Computed values

According to HSE06, A15 AuNb3 (biaxial ε_∥ = +3%, (111) plane) (remark: without LO-TO splitting) has a highest phonon wavenumber at q = 0 (without LO–TO splitting) of 222 1/cm.
At the PET-MAD-S 1.6+D3(BJ) (machine-learned potential) level, CdSnSb2 [I-42d] (-2.4% biaxial strain in the (100) plane) (remark: without LO-TO splitting) shows a highest phonon wavenumber at q = 0 (without LO–TO splitting) of 192 1/cm.
At the HISS level, NiRh2Sb [I4/mmm, no. 139] (remark: without LO-TO splitting) shows a highest phonon wavenumber at q = 0 (without LO–TO splitting) of 230 1/cm.
At the HSE06 level, Ni2AuAg [Fm-3m] (on the lattice of Ni2AuSn) (remark: doubtful: the run may have ended in a false, metastable or unconverged electronic or spin state; without LO-TO splitting) shows a highest phonon wavenumber at q = 0 (without LO–TO splitting) of 229 1/cm.